Formula  Case  Theory  Remark  Result
H in place of O at the 180° domain wall on (010) in polar orthorhombic (Pca21) HfO2  with the tetragonal pattern reversed and the polar layers in register, which is locally Pbca, charge +1, defect at (0.25, 0.75, 0.25) of the non-polar parent's cell, 3-fold O site, one defect per 53 Å² of wall  r2SCAN on r2SCAN+rVV10 geometries  not checked against measurements; uncorrected for its images' field, which can attract the wall  binding energy to the wall (positive if they attract) 0.001 eV; size of its energy difference between the two domains 0.001 eV
Sc in place of Ga paired with O in place of N at the 180° domain wall on (10-10) in wurtzite GaN  the zigzag inversion boundary IDB*, charge +1, defect at (0.333, 0.667, 0) and (0.333, 0.667, -0.5) of the non-polar parent's cell, one defect per 99 Å² of wall  PBEsol on r2SCAN+rVV10 geometries  not checked against measurements; uncorrected for its images' field, which can attract the wall  binding energy to the wall (positive if they attract) -0.017 eV; size of its energy difference between the two domains 0.290 eV
yttrium substituted on the hafnium site at the 180° domain wall on (100) in ferroelectric Pca2_1 Hf0.5Zr0.5O2  with the tetragonal pattern kept and the polar layers in register, cations ordered in planes that alternate along c, charge -1, defect at (0, 0, 0) of the non-polar parent's cell, one defect per 51 Å² of wall  r2SCAN on r2SCAN+rVV10 geometries  not checked against measurements; the two domains differ here, though by symmetry they shouldn't; the fixed cell favours places midway through a step; uncorrected for its images' field, which can attract the wall  binding energy to the wall (positive if they attract) -0.039 eV
proton bound to O at the 180° domain wall on (100) in tetragonal BaTiO3  with a and b clamped to SrTiO3, charge +1, defect at (0.5, 0.5, 0) of the non-polar parent's cell, one defect per 65 Å² of wall  r2SCAN on r2SCAN+rVV10 geometries  not checked against measurements; uncorrected for its images' field, which can attract the wall  binding energy to the wall (positive if they attract) 0.030 eV; size of its energy difference between the two domains 0.000 eV
Sc_Al–V_N pair at the 180° domain wall lying in the (21-30) plane of wurtzite AlN  an IDB* with a kink every 2½ cells, whose step moves those kinks, charge +1, defect at (0.333, 0.667, 0) and (0.333, 0.667, -0.5) of the non-polar parent's cell, one defect per 82 Å² of wall  PBEsol on r2SCAN+rVV10 geometries  not checked against measurements; uncorrected for its images' field, which can attract the wall  binding energy to the wall (positive if they attract) 0.271 eV; size of its energy difference between the two domains 0.178 eV
Hf in place of Zr at the 180° domain wall on (010) in polar orthorhombic (Pca21) ZrO2  with the tetragonal pattern reversed and the polar layers in register, which is locally Pbca, charge 0, defect at (0, 0, 0) of the non-polar parent's cell, one defect per 54 Å² of wall  HSE06 on r2SCAN+rVV10 geometries  not checked against measurements  binding energy to the wall (positive if they attract) 0.002 eV; size of its energy difference between the two domains 0.001 eV
hafnium substituted on the zirconium site at the 180° domain wall on (100) in ferroelectric Pca2_1 Hf0.5Zr0.5O2  with the tetragonal pattern reversed and the polar layers in register, cations ordered in planes that alternate along c, charge 0, defect at (0.5, 0, 0.5) of the non-polar parent's cell, one defect per 51 Å² of wall  r2SCAN+rVV10  not checked against measurements  binding energy to the wall (positive if they attract) 0.005 eV; size of its energy difference between the two domains 0.000 eV
nitrogen substituted on the oxygen site at the 180° domain wall on (100) in ferroelectric Pca2_1 HfO2  with the tetragonal pattern kept and the polar layers in register, charge -1, defect at (0.25, 0.75, 0.25) of the non-polar parent's cell, 3-fold O site, one defect per 51 Å² of wall  PBEsol on r2SCAN+rVV10 geometries  not checked against measurements; the fixed cell favours places midway through a step; uncorrected for its images' field, which can attract the wall  binding energy to the wall (positive if they attract) 0.065 eV